| Crystal | Symmetry | Method | Remark | Result |
|---|---|---|---|---|
| Cu3Fe2 | I4/mmm, tetragonal | MACE-MPA-0 (machine-learned potential) | - | lowest zone-center optical phonon frequency (negative if imaginary) 98.30 cm^-1 |
| CdGa4 | C2/m, monoclinic | r2SCAN | doubtful: it relaxed to a cell whose proportions differ from the given one's by over 8% | mean atomic volume 20.3 Å³/atom |
| In2Sc3N5 | C2/m | HSE06 | - | calculated minimum vertical band gap 2.496 eV |
| CuGa3Sb2Te2 | P-4m2 | B1WC | - | calculated minimum vertical band gap 0.704 eV |